Task: estimate the r²SCAN result for O12Si5Ti (I-4, tetragonal).
Answer: D_calc 1.77 g cm⁻³, energy above the lowest-energy combination of other phases 49 meV per atom and cohesive energy Ec 6.47 eV atom⁻¹

Task: estimate the GGA-PBE result for BC3Ce (Pbam, orthorhombic).
Answer: largest atomic magnetic moment 0.45 μ_B, μ0M 0.12 T, unsigned degree of spin polarisation at EF 58 % and magnetic energy difference ΔE = E_other − EFM (lowest-energy other order) 2 meV per magnetic atom

Q: What does DD-r2SCANH with spin-orbit coupling give for AgBa2ClO2 (R-3m, rhombohedral)?
A: The calculated electronic band gap is 5.20 eV.

Task: estimate the r²SCAN result for BeGaMnPt (I-4m2, tetragonal).
Answer: formation enthalpy -0.44 eV atom⁻¹

Task: estimate the r²SCAN result for B2Ir8Lu5Os3 (Amm2, orthorhombic).
Answer: average volume per atom 16.0 Å³ per atom

Task: estimate the r²SCAN result for BaCo2Ga2 (I4/mmm, tetragonal).
Answer: rigidity modulus 26 GPa and elastic modulus (E) 66 GPa

Task: estimate the r2SCAN+rVV10 result for Br6Mg2Zr (P3m1, trigonal).
Answer: D_calc 4.44 g cm⁻³, energy above the lowest-energy combination of other phases 20 meV per atom and cohesive energy Ec 3.68 eV atom⁻¹

Q: What does a learned potential, Reuss's bound at 300 K, on a structure that the potential relaxed and DFT didn't give for CeF4LaTe (P63mc, hexagonal)?
A: The bulk modulus in the Reuss approximation at 300 K computed with a machine-learned force field is 94.5 GPa.

Task: estimate the GGA-PBEsol result for iron tetrapolyvanadate (P-1, triclinic).
Answer: largest atomic magnetic moment 3.46 μ_B, μ0M 0.00 T and magnetic energy difference ΔE = E_other − EFM (lowest-energy other order) -49 meV per magnetic atom

Q: What does GGA-PBE give for CrMo (Pm-3m, cubic)?
A: The rigidity modulus is 112 GPa and the elastic modulus (E) is 294 GPa.

Task: estimate the r²SCAN result for perovskite-type AgFO2Ti.
Answer: formation enthalpy -2.38 eV atom⁻¹

Q: What does r2SCAN+rVV10 give for Cs2I6InSc (Fm-3m, cubic)?
A: The average volume per atom is 45.5 Å³ per atom.

Task: estimate the r2SCAN+rVV10 result for BiCo2SbZr2 (P-4m2, tetragonal).
Answer: formation enthalpy -0.60 eV atom⁻¹

Task: estimate the GGA-PBE result for Hf2LuPt3Sn3 (I-4m2, tetragonal).
Answer: D_calc 12.15 g cm⁻³, energy above the lowest-energy combination of other phases 15 meV per atom, cohesive energy Ec 5.76 eV atom⁻¹ and electronic DOS g(EF) 0.41 per eV per atom

Q: What does r²SCAN give for AsCNb3 (Pnma, orthorhombic)?
A: The D_calc is 8.16 g cm⁻³, the energy above the lowest-energy combination of other phases is 22 meV per atom, the cohesive energy Ec is 6.61 eV atom⁻¹ and the electronic DOS g(EF) is 0.58 per eV per atom.

Task: estimate the r²SCAN result for B2H7K (Pbca, orthorhombic).
Answer: formation enthalpy -0.28 eV atom⁻¹

Q: What does r²SCAN give for Lu2Mg3Y (P4/mmm, tetragonal)?
A: The D_calc is 5.37 g cm⁻³, the energy above the lowest-energy combination of other phases is 2 meV per atom, the cohesive energy Ec is 3.05 eV atom⁻¹ and the electronic DOS g(EF) is 0.97 per eV per atom.

Task: estimate the r²SCAN result for AlO2Pd (R-3m, rhombohedral).
Answer: bulk modulus B0 207 GPa

Q: What does r²SCAN give for CuMnRhSb (F-43m, cubic)?
A: The average volume per atom is 15.3 Å³ per atom.

Q: What does G₀W₀@r2SCAN give for LiO2Rb5S (P4/mmm, tetragonal)?
A: The calculated Eg,dir − Eg (G0W0, no excitonic effects) is 0.00 eV.

Q: What does r²SCAN give for FeK2NaO2 (Ama2, orthorhombic)?
A: The average volume per atom is 20.1 Å³ per atom.

Task: estimate the r2SCAN+U result for F18V5 (C2/m, monoclinic).
Answer: calculated electronic band gap 1.27 eV

Q: What does r²SCAN give for AuLi3Se2 (Ibam, orthorhombic)?
A: The formation enthalpy is -1.09 eV atom⁻¹.

Q: What does r²SCAN give for PS3Zn (I41, tetragonal)?
A: The formation enthalpy is -0.44 eV atom⁻¹.